Computed values

We ran rVV10 on SOBr2 [P21/m] (remark: doubtful) and found that its orientationally averaged effective hole mass (harmonic average) is 2.298 m_0.
When YCa2SbO6 [R3] is calculated with DFT-PBEsol, the orientationally averaged effective hole mass (harmonic average) is 3.077 m_0, the polycrystalline shear modulus in the Voigt-Reuss-Hill approximation is 69.12 GPa, the Hill-averaged Young's modulus is 177.8 GPa, the elastic constant C11 is 254.7 GPa and the elastic constant C12 is 113.7 GPa.